Calculated properties

| formula | space group | case | method | remark | result |
|---|---|---|---|---|---|
| Ba2AuSe | Pmmn, no. 59 | - | HSEsol | - | N(E) within ~0.2 eV of E_F 0.422 states/eV per atom |
| ScTi2Co3 | P4/mmm, no. 123 | - | vdW-DF2 | - | magnetic moment per atom 0.31 μB/atom |
| ScPb2BiO6(010) slab | P21/c, no. 14 | 11.7 Å thin film | r2SCAN | - | γ_surf 0.96 J m⁻² |
| Zr2PdAu3 | P4mm, no. 99 | neutral Zr on the Au site (next to 5 Au and 5 Zr), supercell size: 24 atoms | HSE06 | - | N(E) within ~0.4 eV of E_F 0.494 states/eV per atom |
| MgCdRh8Zn4Ge2 | I4/mmm | - | r2SCAN | - | V/N 13.9 Å³/atom |
| PbO | P63mc, no. 186 | nanosheet, 1L | r2SCAN | - | E_vac − E_VBM 4.84 eV |
| In2Ga2P3As | Cm, no. 8 | Al at the In position (next to 4 P), sublattice concentration 1/8 | r2SCAN+rVV10 | - | substitution energy E_sub -0.77 eV |
| Pb4Hf2Ti2SeO11 | P1, no. 1 | distant pair | DD-r2SCANH | - | theoretical largest eigenvalue gap in the neighborhood of the Fermi level 4.454 eV; theoretical energy gap between occupied and unoccupied states 4.454 eV |
| V2CS | R-3m | I substituting for S, 1 in 7 | TM | doubtful: it includes the strain energy of another functional's geometry | substitution energy E_sub 3.07 eV |
| Rh5Cu(101) slab | P4/mmm, no. 123 | 7.8 Å thin film | r2SCAN | - | N(E) within ~0.2 eV of E_F 1.492 states/eV per atom |
| NaCl-type InTe | - | Pt at the In position, sublattice concentration 1/16 | r2SCAN | - | N(E) within ~0.4 eV of E_F 0.410 states/eV per atom |
| Cd3HgS2Se2(11-20) slab | R3m, no. 160 | 4.2 Å thin film | HSE06 | - | electron affinity χ 3.67 eV |